Calculated properties

SiH₃Cl/PF₃-covered tetragonal MoSi₂(112) (Si-terminated, 4.0 PF₃/nm²), cell cross-section 1.24 nm^2 by rev-vdW-DF2 (remark: an adsorbed state may be short-lived; the layer has a lower arrangement that the search missed; the search may have missed a lower arrangement of the layer) -> Si–H bond length in the adsorbate 1.49 Å, Si–Cl bond length in the adsorbate 2.08 Å
SiH4 adsorbed on Ru(0001) precovered with 5.9 Cl per nm², 1.02 nm² cell by rev-vdW-DF2 (remark: a pose with a barely broken bond is lower; an adsorbed state may be short-lived; only a state on top of the layer, and a chemisorbed one may have been missed; it may split as it lands) -> Si–H bond length in the adsorbate 1.49 Å